First-principles data

## BiMg$_{2}$VO$_{6}$ [Cmcm]
DFT (r2SCAN) results
magnitude of e²qQ/h at the Mg site: 7.03 MHz
highest nuclear quadrupole resonance frequency of magnesium: 2.01 MHz
vanadium electric field gradient (V$_{zz}$): 0.44 ×10²¹ V/m²
vanadium electric field gradient (EFG) asymmetry parameter: 0.79
magnitude of e²qQ/h at the V site: 0.547 MHz
highest nuclear quadrupole resonance frequency of vanadium: 0.110 MHz

## RbLaMgTe3 [Cmcm]
r2SCAN+rVV10 results
mean energy of the filled tellurium 5s states measured from the valence band edge: -9.77 eV
number of electrons in occupied 5p states per Te atom: 4.9
mean energy of the filled tellurium 5p states measured from the valence band edge: -1.34 eV

## La$_{3}$MgAg$_{4}$ [P4/mmm]
DFT (r2SCAN) results
ε′(633 nm): -8.3
imaginary part of the dielectric function at 633 nm: 16

## Sc$_{3}$Ni$_{4}$B$_{4}$C$_{3}$ [I4/mmm]
DFT (r2SCAN) results
number of electrons in occupied 2p states per C atom: 3.4
centre of gravity of the occupied C 2p states with respect to the Fermi energy: -3.74 eV